Simulation summary

HSE06 gives O on N's site beside a vacancy of N in free-standing monolayer h-BN (remark: depends on the cell's size; not checked against measurements) a binding energy (positive if they attract) (between neutral defects) of 3.15 eV.

transition-state theory on rev-vdW-DF2//r2SCAN+rVV10 predicts that the reaction [C2H3O2]* + Mo(C6H6)2 → [C2H3O2]Mo(C6H6)* + C6H6 at a full inhibitor layer of acetic acid (bound by AcOH + OH* → C2H3O2* + H2O; 3.4 per nm²), less one molecule per cell, on amorphous SiO₂ with 4.1 OH/nm² (1.45 nm² cell, gas at 10 Pa) (remark: not checked against measurements; a structure isn't fully relaxed; from a constrained structure, not a true saddle; one patch of a glass that a learned potential made; the slab has a lower form; with estimated vibrations) has a log10 of the net rate per site in s⁻¹, ignoring competing reactions (150 °C) of -15.1, a log10 of the net rate per site in s⁻¹, ignoring competing reactions (250 °C) of -12.3 and a log10 of the net rate per site in s⁻¹, ignoring competing reactions (350 °C) of -10.4.